According to LAK on r²SCAN geometries, a Zn atom (bonded to 4 O; 3.37 Å from the defect) at an O vacancy holding one H (charge +1; as H on metal; the missing O was bonded to 1 Ga and 2 Zn; nearest metals Zn at 1.9 Å, Zn at 2.1 Å, Ga at 2.1 Å, Zn at 2.8 Å and In at 3.3 Å) in amorphous InGaZnO4 (remark: such values missed their lab check; a learned potential made the glass; includes a lasting rearrangement of the glass; the sign means little, as η is near 1) has a quadrupole coupling C_Q of ⁶⁷Zn of 20.9 MHz.